formula	space group	method	remark	energy of mixing from HfTi3O8 and HfTi3S8 in the Cmmm structure [meV/atom]
HfTi₃S₂O₆	C2/m	SevenNet-l3i5 (machine-learned potential)	doubtful: the cell and its end members may not have kept one structure	176.8